We ran ωB97X-D3(BJ) on gaseous GeMe3(OiPr) (name: isopropoxytrimethylgermane) and found that its shortest central atom–ligand distance d(Ge–C) is 1.938 angstrom, its maximum centre-to-ligand Ge–C distance is 1.949 angstrom, its germanium–oxygen distance is 1.791 angstrom, its θ_min(C–Ge–C) is 111 deg, its largest ∠C–Ge–C is 112 deg and its narrowest C–Ge–O angle is 104 deg.
When gaseous GeMe3(NEtMe) is calculated with PBE0-D3(BJ), the shortest Ge-C distance, centre to ligand is 1.945 angstrom, the longest Ge–C coordination distance at the Ge center is 1.957 angstrom, the R(Ge-N), central atom-ligand is 1.849 angstrom, the IAO partial charge of the central Ge atom is 1.10 e and the atoms-in-molecules (AIM) charge of the central Ge atom is 1.76 e.
When gaseous GeMe(CF3)⁺ (doublet, cation of: methyl(trifluoromethyl)germanium) is calculated with ωB97X-D3(BJ), the shortest central atom–ligand distance d(Ge–C) is 1.926 angstrom, the maximum centre-to-ligand Ge–C distance is 2.075 angstrom and the C-Ge-C bond angle is 114 deg.
When gaseous GeMe3Et is calculated with PBE0-D3(BJ), the shortest Ge-C distance, centre to ligand is 1.953 angstrom, the longest Ge–C coordination distance at the Ge center is 1.960 angstrom, the IAO partial charge of the central Ge atom is 1.01 e and the atoms-in-molecules (AIM) charge of the central Ge atom is 1.60 e.
When gaseous GeMe3(OCH2CF3)⁺ (doublet, cation of: trimethyl(2,2,2-trifluoroethoxy)germane) is calculated with ωB97X-D3(BJ), the shortest central atom–ligand distance d(Ge–C) is 1.916 angstrom, the maximum centre-to-ligand Ge–C distance is 2.266 angstrom, the germanium–oxygen distance is 1.745 angstrom, the θ_min(C–Ge–C) is 97 deg, the largest ∠C–Ge–C is 126 deg and the narrowest C–Ge–O angle is 98 deg.
We ran ωB97X-D3(BJ) on gaseous Ge(vinyl)4⁺ (doublet, rearranged, cation of: tetravinylgermane) and found that its shortest Ge–C interatomic distance is 1.893 angstrom.
We ran PBE0-D3(BJ) on gaseous Ge(C5Me5)2 and found that its shortest Ge-C distance, centre to ligand is 2.410 angstrom, its longest Ge–C coordination distance at the Ge center is 2.637 angstrom, its IAO partial charge of the central Ge atom is 0.53 e and its atoms-in-molecules (AIM) charge of the central Ge atom is 0.83 e.
When gaseous GeMe3(CH2tBu) (name: trimethyl(neopentyl)germane) is calculated with ωB97X-D3(BJ), the shortest central atom–ligand distance d(Ge–C) is 1.957 angstrom, the maximum centre-to-ligand Ge–C distance is 1.967 angstrom, the θ_min(C–Ge–C) is 106 deg and the largest ∠C–Ge–C is 115 deg.